Simulation summary

We ran SevenNet-l3i5+D3(BJ) (machine-learned potential) on Sc4AlN5 (space group I4/mmm) (+1% uniaxial strain along [100]) and found that its cell volume per atom is 10.8 Å³ per atom.